Computed values

According to r2SCAN+U, V2B2O5 (P21) has an average volume per atom of 10 Å3/atom.

According to r²SCAN, YRu3Ga2 (P6/mmm) has an average volume per atom of 17 Å3/atom.

According to GGA-PBEsol, TcMnIr2 (Pmma) has an average volume per atom of 13 Å3/atom.

At the r²SCAN level, WRe3Co2B3 (Amm2) shows an average volume per atom of 11 Å3/atom.